Calculated properties

DFT (LDA) gives TiZr5N6 (C2/m) an electronic DOS in a window of about ±0.4 eV centered on the Fermi energy of 0.343 states/eV per atom. DFT-r2SCAN gives Ni3C (Pnma) (+1.2% uniaxial strain along [001]) an electronic DOS in a window of about ±0.4 eV centered on the Fermi energy of 0.647 states/eV per atom, a strain energy E_s of 0.848 meV atom⁻¹ and a uniaxial normal stress (compression negative) of 2.603 GPa. DFT-PBE predicts that tetragonal Cs2TlBiBr6 (No. 123) (P4/mmm order with 33% unlike pairs) (remark: doubtful) has an electronic DOS in a window of about ±0.4 eV centered on the Fermi energy of 0.162 states/eV per atom. PBE+D3(BJ) predicts that W2Zr2S3Se5 (P3m1) has an electronic DOS in a window of about ±0.4 eV centered on the Fermi energy of 0.222 states/eV per atom. PBE+D3(BJ) gives monoclinic GaB3N2P2 (No. 8) (-1% biaxial strain in the (001) plane) an electronic DOS in a window of about ±0.4 eV centered on the Fermi energy of 0.091 states/eV per atom, a strain energy E_s of 2.239 meV atom⁻¹ and an average in-plane normal stress (+ tensile, − compressive) of -3.334 GPa. DFT-PBEsol predicts that tetragonal CoPt2Ni9 (No. 123) has an electronic DOS in a window of about ±0.4 eV centered on the Fermi energy of 1.478 states/eV per atom, a spin polarization ratio near the Fermi energy of -61.96 % and a max. atomic spin moment m_s of 1.845 μB. DFT-PBEsol gives hexagonal MgZn (No. 194) (-1% biaxial strain in the (0001) plane) an electronic DOS in a window of about ±0.4 eV centered on the Fermi energy of 0.320 states/eV per atom and an average in-plane normal stress (+ tensile, − compressive) of -1.090 GPa. DFT-PBE predicts that tetragonal Fe13Mn3 (No. 123) has an electronic DOS in a window of about ±0.4 eV centered on the Fermi energy of 1.080 states/eV per atom, a spin polarization ratio near the Fermi energy of 42.98 % and a max. atomic spin moment m_s of 2.285 μB. LAK predicts that monoclinic HfTi3Si4 (No. 6) has an electronic DOS in a window of about ±0.4 eV centered on the Fermi energy of 0.332 states/eV per atom. DFT-PBEsol gives orthorhombic HfGe2WO8 (No. 35) an electronic DOS in a window of about ±0.4 eV centered on the Fermi energy of 0.232 states/eV per atom. optB88-vdW gives Nb5Si3 (P63/mcm) an electronic DOS in a window of about ±0.4 eV centered on the Fermi energy of 0.710 states/eV per atom. DFT-PBE gives orthorhombic Cu2ZnSnSe4 (No. 40) an electronic DOS in a window of about ±0.4 eV centered on the Fermi energy of 0.358 states/eV per atom and a relative energy vs. I-4 ordering of 56.19 meV atom⁻¹. PW91 predicts that trigonal Zr8Al2C3N3 (No. 164) has an electronic DOS in a window of about ±0.4 eV centered on the Fermi energy of 0.383 states/eV per atom. DFT-r2SCAN predicts that WMo2N3 (P-6m2) (-2% biaxial strain in the (11-20) plane) has an electronic DOS in a window of about ±0.4 eV centered on the Fermi energy of 0.429 states/eV per atom and an average in-plane normal stress (+ tensile, − compressive) of -16.50 GPa. DFT-PBE gives orthorhombic HfCrC (No. 62) an electronic DOS in a window of about ±0.4 eV centered on the Fermi energy of 0.757 states/eV per atom. vdW-DF predicts that cubic Nb2CN (No. 227) has an electronic DOS in a window of about ±0.4 eV centered on the Fermi energy of 0.363 states/eV per atom.